Calculated properties

- uncovered (111) face of rhodium, N atom (in NH2; bonded to 2 H, and to 2 Rh of the surface; one of 2 alike) of the adsorbed product of the step N2H4 → NH2* + NH2* (N2H4 dissociates at its N-N bond), adsorbate coverage of 1.01 per nm²: RPBE ΔSCF on r2SCAN+rVV10 geometries (remark: not checked against measurements; the product may have lower forms) N 1s CLS (reference: N bonded to 2 H and N in N2H4 gas, adsorbate-free surface WF added) -2.85 eV
- monoclinic (P21/c) HfO2 with Zr on 50% of cation sites, the dopants filling adjacent cation planes in turn, normal to the polar phase's b axis, Hf16Zr16O64 supercell, zero stress: HSE06 on r2SCAN+rVV10 geometries (remark: not checked against measurements) highest occupied level relative to that of the polar Pca2_1 phase, aligned at the anions 0.02 eV, ΔE_CBM vs polar Pca21 phase (anion alignment) -0.34 eV
- WF6 on low-cristobalite SiO2(101) with OSiMe3 and OH densities of 2.4 and 2.4 per nm², respectively, undissociated, 0.61 molecules/nm²: ωB97M-V//r2SCAN+rVV10 (remark: not checked against measurements; one of several forms of this termination) E_slab+ads − E_slab − E_ads,free -0.35 eV
- a-InGaZnO (In:Ga:Zn = 1:3:6), Zn atom (bonded to 3 O and 1 H; to 4 O without the defect; 1.93 Å from the defect) at an O vacancy holding one H (charge -1; as H on metal; the missing O was bonded to 2 In, 1 Ga and 1 Zn; nearest metals In at 2.0 Å, Zn at 2.0 Å, Ga at 2.5 Å, In at 2.6 Å and Zn at 3.1 Å): HSE06 on r2SCAN geometries (remark: such values missed their lab check; a learned potential made the glass; the structure isn't a minimum in HSE06; metals trap two of the electrons, and in HSE06 such forms are almost never as stable as charge +1; includes a lasting rearrangement of the glass) C_Q (e²qQ/h) of ⁶⁷Zn 42.6 MHz